First-principles data

1. an O vacancy with added 2 H near the interface of amorphous Al2O3 on amorphous SiO2, 5.2 Å into the amorphous Al2O3 from interface 1: r2SCAN (remark: one site in one model; a nearby site is lower; a lower state of another sort isn't counted; includes a wider rearrangement of the stack; a lower structure may be missing; the passivant doesn't stay bonded at the defect; an unsure charge correction; not checked against measurements) BE (positive if bound) vs. 2 separate interstitial H 2.1 Å into a-Al2O3, E_F set at the a-Al2O3 VBM 0.98 eV
2. Aurivillius-phase SrBi2Ta2O9 (Cmc21), Si on Bi's site: r2SCAN with HSE06 band edges + a hydrogenic model with r2SCAN's band mass (remark: the host's gap is unsure; this method missed its lab check) trap level E_t − E_v (0/+1) 3.77 eV, trap depth E_c − E_t (0/+1) 0.00 eV
3. hexagonal La2O3(0001) with no adsorbates, etch step COF2(g) → COF (on 1 La and 1 O) + F (on 3 La), with the surface's La-O formed (COF2 breaking its C-F bond), 1.20 nm² surface cell: HSE06-D3(BJ)//r2SCAN+rVV10 (remark: the saddle covers only a later part of the step) computed electronic gap of the thin slab model at the TS geometry, counting surface states 5.41 eV
4. h-BN, Be_{B}-N_{B} associate, at the measured lattice, charge 0, spin 1/2, about Cs symmetry, nucleus: B with 3 N at 1.43 to 1.48 Å, 2.47 Å from the atom with the most spin: r2SCAN on HSE06 geometries (remark: in a test radical the isotropic part was over 25% off the all-electron value) ¹¹B Fermi contact term A_iso -3.17 MHz, dipolar hyperfine coupling T of ¹¹B (A∥ = a_iso + 2T) 0.60 MHz